DFT results

cubic MgCdIn4S8 [F-43m], zinc replacing indium, with 12.5% zinc by DFT-HSE06 -> calculated largest gap near E_F 2.176 eV, calculated gap between the highest occupied and lowest unoccupied levels 0.000 eV, total magnetic moment per cell 1 μB, largest single-site spin moment (m_max) 0.111 μB
Ir2Zn11 [I-43m], neutral Zn-on-Ir antisite, 26-atom cell by DFT-PBEsol (remark: doubtful) -> N(E) within ~0.4 eV of E_F 0.161 states/eV per atom
trigonal Cd2ZnS3 [P3m1] by HSE06@PBE -> calculated largest gap near E_F 2.098 eV, calculated gap between the highest occupied and lowest unoccupied levels 2.098 eV
Heusler Ni2MnSn [Fm-3m], (110) surface, 6.4 Å film by DFT (LDA) -> net spin moment 1.11 μB per atom
tetragonal Mo3Fe3Al2C2 [P-4m2] by MACE-MPA-0 (machine-learned potential) -> VRH shear modulus G 91.00 GPa, Young's modulus E in the Hill approximation 240.8 GPa, elastic stiffness c11 393.4 GPa, elastic stiffness c12 145.5 GPa, elastic stiffness c13 145.1 GPa, elastic stiffness c33 382.5 GPa
TaNb2 [Fmmm], (001) surface, 14.0 Å film by LDA (VWN) (remark: doubtful: it includes the strain energy of another functional's geometry) -> surface formation energy 2.34 J m⁻²
orthorhombic ordered Hf0.25Zr0.75N [Fmmm] by PBE+rVV10L -> N(E) within ~0.4 eV of E_F 0.311 states/eV per atom
CdHgZnSe3 [P3m1], (11-20) surface, 10.5 Å film by DFT-PBEsol -> surface formation energy 0.26 J m⁻²
Hf2ZrCN2 [I4/mmm], neutral C vacancy, 30-atom cell, from the pure elements by DFT-PBEsol (remark: doubtful: it includes the strain energy of another functional's geometry) -> formation energy E_f 1.71 eV
cubic K2WCl6 (potassium hexachlorotungstate(IV)) [Fm-3m] by PET-MAD-S 1.6 (machine-learned potential) -> mean atomic volume 25.6 Å3/atom
KSbS2 [C2/c], (001) surface, 8.9 Å film by DFT-PBE -> surface formation energy 0.14 J m⁻²
monoclinic Cd6S4TeSe [Cm] by PET-MAD-S 1.6 (machine-learned potential) -> mean atomic volume 22.0 Å3/atom
B31 nickel monosilicide, (1 0 0) slab, 13.0 Å slab by vdW-DF-C09 -> electron work function 4.83 eV; vs experiment: NiSi (Pnma): work function 4.84 eV (approximate value)
monoclinic BiSb3SeTe5 [Cm], neutral selenium-on-antimony antisite defect (site 2 of 3), 30-atom supercell, elemental reference states by DFT (LDA) -> formation energy E_f 1.23 eV
rhombohedral CuScAsCl [R3m], two-dimensional (2D) nanosheet, 2-layer by DFT-HSE06 -> largest single-site spin moment (m_max) 0.262 μB
trigonal ordered Mg0.5Zn0.5O [P3m1] by DFT (LDA) -> calculated largest gap near E_F 1.607 eV, calculated gap between the highest occupied and lowest unoccupied levels 1.607 eV; vs experiment: Mg0.5Zn0.5O (alloy): band gap 4.5 eV (film, metastable solid solution)
trigonal ordered W0.5Mo0.5S2 [P-3m1], chromium replacing tungsten, site fraction 1/6 by rVV10 (remark: doubtful) -> lattice constant a 3.206 Å, unit cell dimension c 24.84 Å, mean dopant–neighbour distance over the 6 closest atoms 2.360 Å, relative change in mean atomic volume -0.781 %
monoclinic SnPtSe4 [C2/m], two-dimensional (2D) nanosheet, 3-layer by PBE+D3(BJ) -> CBM depth below vacuum 4.91 eV
Li6VCl8 [Fm-3m] by rSCAN (remark: doubtful: it includes the strain energy of another functional's geometry) -> ΔH_f -2.00 eV/atom
TiSiO4 [Pmc21], (010) surface, 15.3 Å film by DFT-HSE06 -> calculated VBM–CBM gap 4.72 eV
trigonal ordered Sn0.25Si0.25Ge0.5 [P3m1], (11-20) slab, H-terminated 8.2 Å slab by PET-MAD-S 1.6 (machine-learned potential) -> surface formation energy with respect to the bulk and H2 molecules 0.373 J m⁻²
rhombohedral ordered In0.5Ga0.5P [R-3m], neutral indium-site vacancy, 28-atom supercell, elemental reference states by r²SCAN+D3(BJ) -> formation energy E_f 2.23 eV
rhombohedral V6BiSb3 [R3m] by DFT-PBEsol -> mean atomic volume 17.5 Å3/atom
bridgmanite (magnesium metasilicate), neutral silicon-on-magnesium antisite defect, supercell of 40 atoms by DFT (LDA) -> calculated largest gap near E_F 2.845 eV, calculated gap between the highest occupied and lowest unoccupied levels 2.626 eV; vs experiment: undoped MgSiO3 (enstatite, Pbca): band gap 8.8 eV (300 K, normal-incidence specular reflectance)
Mo2SSe2Te [P21/m], sheet, 1 layer by r²SCAN+D3(BJ) (remark: doubtful) -> CBM depth below vacuum 3.82 eV
Ti2Te2P [R-3m] by optB88-vdW -> mean atomic volume 22.8 Å3/atom
trigonal B6N3AsP2 [P31m], (10-10) slab, 8.7 Å slab by DFT-PBE -> CBM depth below vacuum 3.92 eV
hexagonal Mn3Sn [P63/mmc], (0001) slab, 6.4 Å slab by DFT-r2SCAN (remark: doubtful: it includes the strain energy of another functional's geometry) -> surface formation energy 1.14 J m⁻²
orthorhombic ScTaO4 (scandium tantalate) [Cmmm], neutral scandium-site vacancy, supercell of 24 atoms by DFT-PBEsol (remark: doubtful: the moment doesn't fit the electron count, so bands are partly filled on this k-mesh) -> calculated largest gap near E_F 2.388 eV, calculated gap between the highest occupied and lowest unoccupied levels 0.000 eV
TaMoS2Se2 [P3m1], As substituting for S (next to 3 Mo), under -1.5% of biaxial strain in the (0001) plane, 1 in 8 by DFT-PBE (remark: doubtful) -> N(E) within ~0.4 eV of E_F 0.495 states/eV per atom
tetragonal TiAu4 [I4/m], (1 1 0) slab, 13.7 Å slab by WC -> calculated VBM–CBM gap 0.00 eV
rhombohedral ordered Mg0.75Zn0.25O [R-3m], (11-20) slab, 6.0 Å slab by DFT-PBE -> CBM depth below vacuum 3.38 eV